Computed values

PBEsol predicts that substitutional oxygen on the arsenic site (OAs) in zinc-blende AlAs (charge +1, O relaxed off the site) has an on-site IFC of O (softest axis) of 4.9 eV/Å², an on-site force constant of O along the intermediate principal axis of 10.3 eV/Å² and an on-site force constant of O along the stiffest direction of 10.3 eV/Å².
r2SCAN predicts that O on Sb's site in AlSb [F-43m] (charge -1, O relaxed off the site) has an on-site IFC of O (softest axis) of 4.2 eV/Å², an on-site force constant of O along the intermediate principal axis of 9.3 eV/Å² and an on-site force constant of O along the stiffest direction of 14.1 eV/Å².
r2SCAN predicts that bixbyite In2O3 [Ia-3] has an on-site IFC of O (softest axis) of 8.9 eV/Å², an on-site force constant of O along the intermediate principal axis of 9.8 eV/Å² and an on-site force constant of O along the stiffest direction of 16.5 eV/Å².
PBEsol gives substitutional oxygen on the phosphorus site (OP) in zinc-blende AlP [#216] (charge +1, O relaxed off the site) an on-site IFC of O (softest axis) of 5.1 eV/Å², an on-site force constant of O along the intermediate principal axis of 10.9 eV/Å² and an on-site force constant of O along the stiffest direction of 10.9 eV/Å².
r2SCAN predicts that oxygen in an interstitial position (O$_\text{i}$) in BN [#216] (charge -2) has an onsite force constant Φ$_{ii}$ of the oxygen atom along any direction of 45.2 eV/Å².
r2SCAN predicts that oxygen in an interstitial position (O$_\text{i}$) in 3C-GaP (neutral) (remark: rough, as an atom is too loosely held to be harmonic) has an on-site IFC of O (softest axis) of 0.9 eV/Å², an on-site force constant of O along the intermediate principal axis of 5.0 eV/Å² and an on-site force constant of O along the stiffest direction of 49.6 eV/Å².
PBEsol gives oxygen in an interstitial position (O$_\text{i}$) in wurtzite GaN [#186] (charge +1, 1 unpaired electron) (remark: from a small supercell, whose images affect the defect strongly) an on-site IFC of O (softest axis) of 2.6 eV/Å², an on-site force constant of O along the intermediate principal axis of 15.5 eV/Å² and an on-site force constant of O along the stiffest direction of 40.0 eV/Å².